{"formula": "PuNp₆N₁₂", "sg": "R3̄", "xc": "r2SCAN meta-GGA", "(ρλ)_max (worst transport axis) [×10⁻¹⁶ Ω m²]": 113, "transport spin polarisation [%]": 100}
{"formula": "Co₃W", "sg": "I4/mmm", "xc": "r2SCAN meta-GGA", "mean Bader atomic volume of tungsten [Å^3]": 13.4, "mean Bader atomic volume of cobalt [Å^3]": 10.8}
{"formula": "Ba₅TeS₄", "sg": "C2/m", "xc": "HSE06 hybrid DFT", "computed lowest direct bandgap [eV]": 2.65, "computed band gap with SOC [eV]": 2.37, "computed minimum direct band gap with spin-orbit coupling [eV]": 2.54}
{"formula": "Ir₂Si", "sg": "Pnma", "xc": "r2SCAN meta-GGA", "density of states at the Fermi energy [per eV per atom]": 0.45}
{"formula": "NiFe₂", "sg": "P3̄m1", "xc": "r2SCAN meta-GGA", "site-projected magnetic moment of Fe [Bohr magnetons]": 2.87, "site-projected magnetic moment of Ni [Bohr magnetons]": 0.97}
{"formula": "Cu₂TiSi₂", "sg": "I4/mmm", "xc": "r2SCAN meta-GGA", "interband part of Im ε(ω) at a photon energy of 3 eV": 15, "interband part of Im ε(ω) at a photon energy of 5 eV": 10}
{"formula": "BiAuTe", "sg": "P3m1", "xc": "r²SCAN+rVV10", "mean Bader atomic volume of bismuth [Å^3]": 26.1, "mean Bader atomic volume of gold [Å^3]": 24.2, "mean Bader atomic volume of tellurium [Å^3]": 30.1}
{"formula": "Ni₅Ta₃Sb₅", "sg": "C2", "xc": "r2SCAN meta-GGA", "mean Bader atomic volume of tantalum [Å^3]": 15.2, "mean Bader atomic volume of nickel [Å^3]": 15.6, "mean Bader atomic volume of antimony [Å^3]": 26.0}
{"formula": "MnCsP₂S₇", "sg": "C2", "xc": "r²SCAN+rVV10", "mean Bader atomic volume of cesium [Å^3]": 37.1, "mean Bader atomic volume of manganese [Å^3]": 10.3, "mean Bader atomic volume of phosphorus [Å^3]": 9.9, "mean Bader atomic volume of sulfur [Å^3]": 29.5}
{"formula": "Sn₂Mg₂La", "sg": "I4/mmm", "xc": "r2SCAN meta-GGA", "(ρλ)_max (worst transport axis) [×10⁻¹⁶ Ω m²]": 25.8}
{"formula": "BaLaON", "sg": "R3m", "xc": "r2SCAN meta-GGA", "n-type DOS effective mass [m_e]": 1.6, "conduction band effective density of states N_c at 300 K [cm⁻³]": 4.9e+19, "energy of the next conduction band above the lowest one [eV]": 2.80, "m_h* [m_e]": 1.2, "hole DOS mass m_dh [m_e]": 4.4, "300 K effective density of valence-band states N_V [cm⁻³]": 2.3e+20}
{"formula": "AcIBr₂", "sg": "Cmcm", "xc": "r²SCAN+rVV10", "formation energy from the elements [eV/atom]": -2.2}